C₁₅H₁₈ClF₂NO (C2, No. 5) was studied in HSE06 hybrid DFT, where its theoretical E_gap equals 5.04 eV.
NpAgNaS₃ (P2₁/m, No. 11) was studied in HSE06 hybrid DFT, where its theoretical E_gap equals 1.95 eV.